Calculated properties

Calculations on an O atom (bonded to 2 Ga and 1 Zn; 2.76 Å from the defect) at an O vacancy holding one H (charge +1; as H on metal; the missing O was bonded to 2 In and 1 Ga; nearest metals Ga at 1.8 Å, In at 2.0 Å, In at 2.4 Å, Zn at 3.2 Å and Zn at 3.3 Å) in amorphous InGaZnO4 (cooled at 3 K/ps) with LAK on r²SCAN geometries (remark: such values missed their lab check; a learned potential made the glass) yield a quadrupole coupling C_Q of ¹⁷O of 4.71 MHz. With HSE06-D3(BJ)//r²SCAN+rVV10, we obtain for the reaction [C4H9O3P]H* + MoCl5 → [C4H9O3P]MoCl4* + HCl at a full inhibitor layer of butylphosphonic acid (bound by BuPO3H2 + H* → PC4H10O3* + H2; 5.1 per nm²), less one molecule per cell, on H-capped silicon (100)-(2×1) surface, one H on each atom of the dimers (1.18 nm² periodic slab model) (remark: not checked against measurements) a reaction energy (from the separated reactants to the separated products) of 0.31 eV. With r²SCAN-D4//ωB97X-D3(BJ), we obtain for the gas-phase protolysis MoOCl4 + N2H4 → MoO(NH2NH)Cl3 + HCl (remark: the same calculation in ωB97M-V missed its lab check on activation energies) an activation enthalpy at 298 K (from separated reactants, singlet path) of -38.1 kJ/mol. With r²SCAN+rVV10, we obtain for the tetragonal polymorph of ZrO2 (P42/nmc) with 6.25% of its cation sites taken by Y and 6.25% by Nb (Zr28Y2Nb2O64 SQS supercell, one configuration, matched to the polar phase's (001) plane at 0% biaxial strain, own lowest-energy orientation) a volume per cation site of 34.02 Å³ and a mean in-plane stress (positive if tensile) of 0.7 GPa. With ωB97M-V//ωB97X-D3(BJ), we obtain for the gas-phase dissociation TiCpH⁺ → TiCp + H⁺ (remark: not checked against measurements; a ground state's spin is unsure) a dissociation energy at 0 K of 10.09 eV. Calculations on MnP-type palladium monosilicide (single-crystalline, specularity parameter p = 0, average over crystal orientations) with r²SCAN with spin–orbit coupling + a Boltzmann size-effect model (remark: not checked against measurements; its bulk resistivity comes from a calculation that missed its lab check) yield a thin-film resistivity at 295 K (5 nm thick) of 29.4 μΩ cm, a thin-film resistivity at 295 K (10 nm thick) of 22.5 μΩ cm, a thin-film resistivity at 295 K (20 nm thick) of 18.8 μΩ cm and a thin-film resistivity at 295 K (50 nm thick) of 16.7 μΩ cm. With HSE06 ΔSCF on r²SCAN+rVV10 geometries, we obtain for a Xe atom (no bond to the surface) of reacted XeF2 (split into Xe (with no bond to the surface) and 2 × F (on Al)) on amorphous Al2O3 with 7.2 F per nm² (coverage 0.90 per nm²) (remark: not checked against measurements; one small patch, and a learned potential made the glass; the surface is metastable, as it has a lower form; other products may be lower) a core-level Xe 3d5/2 binding-energy shift (relative to Xe bonded to 2 F in gaseous XeF2) of -3.96 eV. With vdW-DF2, we obtain for Ru(acac)3 adsorbed on bare Cu(111) (coverage 0.67 per nm², intact) a shortest bond from adsorbate O to surface Cu of 2.14 Å. Calculations on monoclinic Zr7As4 [C2/m, no. 12] (r2SCAN-relaxed structure, b < c < a) with LAK + Boltzmann transport with a constant relaxation time (remark: the same calculation in r2SCAN missed its lab check on Hall coefficients for a constant mean free path; a component's sign depends on the scattering that is assumed; so anisotropic that a polycrystal's value can lie far from the mean) yield an ordinary weak-field Hall coefficient at 295 K (negative if electron-like) (averaged over directions) of 5.36 ×10⁻¹⁰ m³/C. Calculations on the gas-phase electron-impact dissociative ionization InH3(PH3) + e⁻ → PH3⁺ + InH3 + 2e⁻ with CCSD(T)//ωB97X-D3(BJ) (remark: not checked against measurements) yield a thermochemical threshold energy at 0 K of 10.20 eV. With DFT-LDA, we obtain for cation-anion co-doped m-HfO2 (P21/c), Sc on 3.12% of cation sites, H on 1.56% of anion sites (σ = 0, single SQS configuration, Hf31ScO63H) a mean static permittivity (at fixed strain) of 17.2, a lowest principal static permittivity (at fixed strain) of 14.2, a middle principal static permittivity (at fixed strain) of 17.9 and a highest principal static permittivity (at fixed strain) of 19.7. With r²SCAN+rVV10, we obtain for an isolated Cu adatom on Ru(0001) under 3% biaxial tensile strain (remark: this method missed its lab check on metal adatoms) an adsorption energy from the free atom (negative if bound) of -3.700 eV.